monoclinic HfO2 (space group P21/c), Sr on Hf's site, net spin 1 μB at charge -1 and 0 μB at charge -2; hybrid DFT (HSE06) (remark: one charge is never the lowest (negative U); from an extrapolated curve; such barriers missed their lab check, and real ones can be far lower); Marcus-theory energy barrier to electron capture, initial charge -1: 1.71 eV
anatase TiO2 (space group I41/amd), As interstitial defect; r2SCAN with HSE06 band edges (remark: a lower state may be missing; a charge may not be stable; a further charge may be stable); most positive stable charge state: 5 e